Computed values

At the r²SCAN level, a Zn atom (bonded to 3 O and 1 H; to 4 O without the defect; 1.78 Å from the defect) at an O vacancy holding one H (charge -1; as H on metal; the missing O was bonded to 2 In, 1 Ga and 1 Zn; nearest metals Zn at 1.9 Å, Ga at 2.0 Å, In at 2.6 Å, In at 2.8 Å and Ga at 3.2 Å) in underdense amorphous InGaZnO₄ of density 5.53 g/cm³ (remark: not checked against measurements; a learned potential made the glass; metals trap two of the electrons, and in HSE06 such forms are almost never as stable as charge +1; without the cell's charged background, about 0.2 eV higher per unit of positive charge; with the core hole its sign may differ) shows a ΔEB(Zn 1s, initial state) with respect to the pristine-film Zn average of 0.87 eV and a Zn 1s binding energy shift without final-state effects, relative to the same atom in the absence of the defect of 0.84 eV.